Computed values

## rhombohedral perovskite lanthanum aluminate, N–vacancy complex (N_O–V_O), charge +1, atom: Al with 4 O at 1.79 to 1.91 Å and 1 N at 1.86 Å, 1.9 Å from the defect
HSE06 ΔSCF on r2SCAN geometries results
remark: such values missed their lab check, which had only other elements
Al 2p core-level binding energy shift from the defect-free crystal: -0.38 eV

## Al2O3 on 4H-SiC(0001), Al atom (bonded to 2 O at 1.77 to 1.78 Å and 1 C at 1.97 Å; 1.9 Å from the defect's centre; 1.1 Å into the amorphous Al2O3 from the interface at the C face (000-1) of 4H-SiC) at an O vacancy (charge 0; 1.8 Å into the amorphous Al2O3 from the interface at the C face (000-1) of 4H-SiC) in a stack
HSE06 ΔSCF results
remark: atoms' shifts narrowly missed their lab check; one small model of the interface; the frozen core made Al's shifts 12% off in test molecules
Al 2p binding energy shift with respect to the same atom without the defect: -0.29 eV

## aluminum nitride, Li–vacancy complex (Li_Al–V_N), charge -1, atom: Al with 3 N at 1.89 to 1.90 Å, 1.9 Å from the defect
r2SCAN ΔSCF results
remark: such values missed their lab check, which had only other elements
Al 2p core-level binding energy shift from the defect-free crystal: -0.29 eV
Al 2p BE shift due to initial-state effects, relative to the perfect lattice: 0.16 eV
ΔEB(Al 2p) due to final-state effects (vs. the pristine host): -0.45 eV

## Al2O3 on InGaZnO4 (both amorphous), Al atom (bonded to 3 O at 1.72 to 1.87 Å and 1 N at 1.82 Å; bonded to the added N; 2.0 Å into the amorphous Al2O3 from the interface) at an O vacancy with added N (charge -1; 1.8 Å into the amorphous Al2O3 from the interface) in a stack
r2SCAN ΔSCF on HSE06 geometries results
remark: atoms' shifts narrowly missed their lab check; one small model of the interface; the frozen core made Al's shifts 12% off in test molecules
Al 2p binding energy shift with respect to the same atom without the defect: -1.08 eV

## Al2SiO5/GaN(0001) stack, Al atom (bonded to 4 O at 1.73 to 1.84 Å and 1 F at 2.10 Å; bonded to the added F; 2.8 Å into the amorphous Al2SiO5 from the interface at the Ga face (0001) of GaN) at a Ga dangling bond (backed by three N) with added F (charge 0; 0.2 Å into the GaN from the interface at the Ga face (0001) of GaN) in a stack
HSE06 ΔSCF results
remark: atoms' shifts narrowly missed their lab check; one small model of the interface; the frozen core made Al's shifts 12% off in test molecules
aluminum 2p binding energy minus its average over the interior of the amorphous Al2SiO5 lacking the defect: -1.10 eV

## Al2O3 on InGaZn4O7 (both amorphous), Al atom (bonded to 5 O at 1.76 to 1.90 Å; 4.6 Å from the defect's centre; 3.3 Å into the amorphous Al2O3 from the other interface) at an O vacancy with added H (charge +3; 3.7 Å into the amorphous Al2O3 from the interface) in a stack
r2SCAN ΔSCF on HSE06 geometries results
remark: atoms' shifts narrowly missed their lab check; one small model of the interface; includes a wider rearrangement of the stack; atoms move off their sites; the passivant doesn't stay bonded at the defect; a lower structure may be missing; the frozen core made Al's shifts 12% off in test molecules
Al 2p binding energy shift with respect to the same atom without the defect: 0.76 eV

## Al2O3 on SiO2 (both amorphous), Al atom (bonded to 1 H at 1.63 Å and 3 O at 1.71 to 1.74 Å; bonded to the added H; 2.3 Å into the amorphous Al2O3 from the interface) at an O vacancy with added 2 H (charge 0; 2.2 Å into the amorphous Al2O3 from the interface) in a stack
HSE06 ΔSCF results
remark: atoms' shifts narrowly missed their lab check; one small model of the interface; the frozen core made Al's shifts 12% off in test molecules
aluminum 2p binding energy minus its average over the interior of the amorphous Al2O3 lacking the defect: -0.56 eV

## hexagonal lanthanum oxide (P-3m1, #164), Al–Zr complex (Al_La–Zr_La), charge +1, atom: Al with 4 O at 1.77 to 1.81 Å, part of the defect
PBEsol ΔSCF on r2SCAN geometries results
remark: such values missed their lab check, which had only other elements
Al 2p core-level shift with respect to Al_La in the 0 charge state: 0.02 eV